At the r2SCAN+rVV10 level, RbKCuBr4 (P21/m) shows a hole mass 6° off the bc-plane normal of 12 m_0, a hole effective mass at 6° from the c axis of 18 m_0 and a b-axis hole mass m$_{h}$,b of 46 m_0.

According to r2SCAN+rVV10, C$_{11}$H$_{9}$ClN$_{4}$OS$_{2}$ (P$\bar{1}$) has a hole effective mass along c of 1.2 m_0 and a hole effective mass m$_{h}$* at 2° from [100] of 4.4 m_0.

According to r2SCAN+rVV10, Sr5Si2As6 (Pbam) has a hole effective mass along c of 0.19 m_0, a b-axis hole mass m$_{h}$,b of 3.1 m_0 and a hole effective mass along the a axis of 6.0 m_0.

According to r2SCAN+rVV10, Cl$_{6}$RhTl (C2) has a hole mass 8° off the bc-plane normal of 1.2 m_0, a hole effective mass at 8° from the c axis of 1.9 m_0 and a b-axis hole mass m$_{h}$,b of 32 m_0.

According to r2SCAN+rVV10, RaSe$_{3}$ (P$\bar{4}$2$_{1}$m) has a hole effective mass in the ab plane of 1.9 m_0 and a hole effective mass along c of 2.0 m_0.

At the r2SCAN+rVV10 level, BaCdS2 (Pnma) shows a hole effective mass along the a axis of 0.38 m_0, a hole effective mass along c of 4.5 m_0 and a b-axis hole mass m$_{h}$,b of 4.6 m_0.

At the r2SCAN level, BiNa$_{5}$O$_{5}$ (C2/m) shows a b-axis hole mass m$_{h}$,b of 3.3 m_0, an effective mass of holes along c* of 8.9 m_0 and a hole effective mass along the a axis of 19 m_0.

According to r2SCAN+rVV10, NaBaPS4 (P21/m) has a b-axis hole mass m$_{h}$,b of 0.45 m_0, a m$_{h}$* at 22° from [10$\bar{1}$] of 2.4 m_0 and a m$_{h}$* at 6° from [101] of 12 m_0.